Calculated properties

HSEsol run on monoclinic Rb₂PtC₄N₄ [C2/c, no. 15] finished: computed width of the largest electronic gap close to EF = 3.423 eV, computed E_gap (HOMO-LUMO) = 3.423 eV
r²SCAN+D3(BJ)-ATM run on tetragonal Ba₂Ti₅O₉ [P4/mmm, no. 123], neutral V_Ba defect, 32-atom cell finished: mean density of states in a window of roughly ±0.4 eV centred on EF = 0.341 states/eV per atom
r2SCAN meta-GGA run on orthorhombic NbPt₂ [Immm, no. 71], Cd_Pt defect, 1 in 18 finished: cell length a = 2.820 Å, lattice constant b = 3.986 Å, lattice parameter c = 8.523 Å, ⟨dNN⟩ (dopant site, 12-fold coordination) = 2.859 Å, volume change per atom = 0.933 %
DFT (PBEsol) run on monoclinic In₂Ga₂AlN₅ [C2, no. 5] finished: K0 = 167 GPa
vdW-DF-cx run on orthorhombic HfRuSi [Pnma, no. 62] (remark: doubtful: it includes the strain energy of another functional's geometry) finished: ΔHf = -0.9 eV atom⁻¹
rSCAN run on tetragonal Pt₆SnPb [P4/mmm, no. 123] (remark: doubtful: it includes the strain energy of another functional's geometry) finished: mixing energy relative to Pt₃Sn and Pt₃Pb in the Pm3̄m structure = 1.173 meV/atom
PET-OMAD-S (machine-learned potential) run on monoclinic YSbS₃ [P2₁/m, no. 11] finished: Hill shear modulus = 30.96 GPa, VRH-averaged elastic modulus E = 79.66 GPa, ν_VRH = 0.286, polycrystalline longitudinal sound velocity = 4.754 km s⁻¹, polycrystalline shear wave velocity = 2.602 km s⁻¹, elastic Debye temperature θD = 306.9 K
r2SCAN meta-GGA run on hexagonal TaNiCu [P6̄m2, no. 187], (112̄0) surface, 6.2 Å film finished: mean density of states in a window of roughly ±0.2 eV centred on EF = 1.040 states/eV per atom
r2SCAN meta-GGA run on cubic Cu₇Al [Fm3̄m, no. 225], neutral Hᵢ defect, 32-atom cell finished: mean density of states in a window of roughly ±0.4 eV centred on EF = 0.270 states/eV per atom
DFT (PBEsol) run on rhombohedral CoCu₂Al₂ [R3m, no. 160] finished: mean density of states in a window of roughly ±0.4 eV centred on EF = 0.635 states/eV per atom, spin polarization near the Fermi level = -28.63 %, largest on-site spin moment = 0.910 μ_B
r²SCAN+rVV10 run on monoclinic LaAuO₃ [P2₁/m, no. 11], (100) surface, 11.4 Å film finished: valence band maximum below the vacuum level = 4.4 eV
vdW-DF run on monoclinic Ge₇S₂Te₅ [Cm, no. 8], As_Te defect (site 3 of 5), 1 in 15 finished: computed width of the largest electronic gap close to EF = 0.480 eV, computed E_gap (HOMO-LUMO) = 0.000 eV